According to r²SCAN, the (110) surface of Hf5Zn3 (P4/mmm) has a surface energy of 2.01 J m-2.
At the r²SCAN level, the (201) surface of LaPd2Al2 (P4/nmm) shows a surface energy of 1.32 J m-2.
At the r²SCAN level, the (151) surface of La2AgN (Cmcm) shows a surface energy of 0.77 J m-2.
According to r²SCAN, the (110) Al15Ag16SbSe8S24 surface (P1) has a surface energy of 0.49 J m-2.